diamond-cubic Ge, silver at a substitutional site (Ag_{Ge}), total magnetic moment 2 μB for q = -1 and 1 μB for q = -2 by DD-r²SCAN (remark: the spin is unsure; such barriers missed their lab check, and real ones can be far lower) => Marcus barrier for electron capture in charge state -1 0.05 eV, nonradiative hole capture barrier in the Marcus approximation, charge state -2 before capture 0.79 eV
diamond cubic Si [Fd-3m], interstitial Sc, net spin 1 μB at charge +2 and 2 μB at charge +1 by DD-r²SCAN (remark: the spin is unsure; such barriers missed their lab check, and real ones can be far lower) => Marcus barrier for electron capture in charge state +2 1.48 eV, nonradiative hole capture barrier in the Marcus approximation, charge state +1 before capture 0.76 eV
α-quartz SiO2 [No. 154], vacancy–sulfur complex (v_{O}–S_{O}), overall spin moment 1 μB when the defect charge is +1, 0 μB when it is 0, metastable arrangement when it is +1 by HISS (remark: one charge is never the lowest (negative U); such barriers missed their lab check, and real ones can be far lower) => nonradiative hole capture barrier in the Marcus approximation, charge state 0 before capture 0.30 eV
beta-Si3N4 [P63/m], interstitial H next to interstitial O, net spin 1 μB at charge -2 and 0 μB at charge -3, in a metastable form at charge -3 by hybrid DFT (HSE06) (remark: one charge is never the lowest (negative U); the pair isn't bound at some charges; from an extrapolated curve; such barriers missed their lab check, and real ones can be far lower) => Marcus barrier for electron capture in charge state -2 0.38 eV, nonradiative hole capture barrier in the Marcus approximation, charge state -3 before capture 2.10 eV
4H-SiC [No. 186], substitutional oxygen impurity at the carbon site (O_{C}), C_h site, net magnetic moment 0 μB when the charge is +2 and 1 μB when it is +1 by HISS (remark: other motions may carry the capture; the carrier moves to other atoms on the way, and a lower barrier may exist; such barriers missed their lab check, and real ones can be far lower) => Marcus barrier for electron capture in charge state +2 0.09 eV
monoclinic HfO2 [No. 14], substitutional aluminum impurity at the hafnium site (Al_{Hf}), total magnetic moment 1 μB for q = 0 and 0 μB for q = -1 by HISS (remark: the same atoms are lower as another defect; the carrier changes its orbital on the way; such barriers missed their lab check, and real ones can be far lower) => Marcus barrier for electron capture in charge state 0 2.09 eV
zincblende SiGe, substitutional palladium impurity at the silicon site (Pd_{Si}), ordered alloy, total magnetic moment 0 μB for q = 0 and 1 μB for q = -1 by HISS (remark: the same atoms are lower as another defect; the spin is unsure; the carrier changes its orbital on the way; other motions may carry the capture; such barriers missed their lab check, and real ones can be far lower) => Marcus barrier for electron capture in charge state 0 0.17 eV
alpha-Al2O3 [No. 167], rhodium in an interstitial position (Rh_{i}), overall spin moment 0 μB when the defect charge is +3, 1 μB when it is +2, metastable arrangement when it is +3 by hybrid DFT (HSE06) (remark: such barriers missed their lab check, and real ones can be far lower) => Marcus barrier for electron capture in charge state +3 1.54 eV, classical hole capture barrier at charge +2 from the configuration coordinate diagram 0.49 eV, nonradiative hole capture barrier in the Marcus approximation, charge state +2 before capture 0.38 eV
β-Ga2O3 [No. 12], substitutional tungsten impurity at the gallium site (W_{Ga}), Ga site type: 6 × O at mean 2.00 Å, spin polarization 2 μB at q = +1 and 3 μB at q = 0 by hybrid DFT (HSE06) (remark: the carrier changes its orbital on the way; from an extrapolated curve; such barriers missed their lab check, and real ones can be far lower) => Marcus barrier for electron capture in charge state +1 0.16 eV
wurtzite ZnO [P63mc], vacancy of Zn, net spin 3 μB at charge +1 and 2 μB at charge 0 by DD-r²SCAN (remark: the carrier changes its orbital on the way; such barriers missed their lab check, and real ones can be far lower) => Marcus barrier for electron capture in charge state +1 0.80 eV, nonradiative hole capture barrier in the Marcus approximation, charge state 0 before capture 0.00 eV
hexagonal La2O3, substitutional manganese impurity at the lanthanum site (Mn_{La}), overall spin moment 3 μB when the defect charge is +1, 4 μB when it is 0, metastable arrangement when it is 0 by DFT (r2SCAN) (remark: one charge is never the lowest (negative U); the host also self-traps holes; such barriers missed their lab check, and real ones can be far lower) => nonradiative hole capture barrier in the Marcus approximation, charge state 0 before capture 0.00 eV
InGaZnO4 [No. 10], nitrogen in an interstitial position (N_{i}), ordered cations, spin moment of 1 μB in the +2 charge state and 2 μB in the +1 charge state, with the +2 state in a metastable geometry by HISS (remark: one charge is never the lowest (negative U); other motions may carry the capture; the carrier changes its orbital on the way; such barriers missed their lab check, and real ones can be far lower) => Marcus barrier for electron capture in charge state +2 0.16 eV